Computed values

r²SCAN+rVV10 predicts that the reaction Ru(tmm)(CO)3 → Ru(tmm)(CO)2* + CO (Ru(tmm)(CO)3 = tricarbonyl(trimethylenemethane)ruthenium) on Si<sub>0.5</sub>Ge<sub>0.5</sub>(100)-(2×1):H (1 H per dimer atom) (1.22 nm² supercell) (remark: one random arrangement of the alloy) has a Ru-C distance at the transition state (a bond that the reaction breaks) of 2.71 Å and a lower bound on the transition state's imaginary frequency of 126 cm-1. r²SCAN+rVV10 gives the reaction Ru(tmm)(CO)3 → Ru(tmm)(CO)2* + CO* (Ru(tmm)(CO)3 = tricarbonyl(trimethylenemethane)ruthenium) on clean Mo(110) (1.12 nm² supercell) a Ru-C distance at the transition state (a bond that the reaction breaks) of 2.69 Å and a lower bound on the transition state's imaginary frequency of 153 cm-1. r²SCAN+rVV10 gives the reaction RuCp2 → Ru(C5H5)* + C5H5* (RuCp2 = bis(cyclopentadienyl)ruthenium) on clean Pt(111) (1.07 nm² supercell) (remark: its electronic state is in doubt) a Ru-C distance at the transition state (a bond that the reaction breaks, shortest of 5) of 2.46 Å, a Ru-C distance at the transition state (a bond that the reaction breaks, longest of 5) of 4.67 Å and a lower bound on the transition state's imaginary frequency of 200 cm-1. r²SCAN+rVV10 predicts that the reaction Ru(dmbd)(CO)3 → Ru(dmbd)(CO)2* + CO* (dissociative adsorption; dmbd = 2,3-dimethylbutadiene) on uncovered TiN(100) surface (1.16 nm² surface cell) has a Ru-C distance at the transition state (a bond that the reaction breaks) of 2.24 Å and a lower bound on the transition state's imaginary frequency of 130 cm-1. r²SCAN+rVV10 gives the reaction Ru(tmm)(CO)3 → Ru(tmm)(CO)2* + CO (Ru(tmm)(CO)3 = tricarbonyl(trimethylenemethane)ruthenium) on H-capped silicon (100)-(2×1) surface, one H on each atom of the dimers (1.18 nm² supercell) a Ru-C distance at the transition state (a bond that the reaction breaks) of 2.80 Å and a lower bound on the transition state's imaginary frequency of 118 cm-1.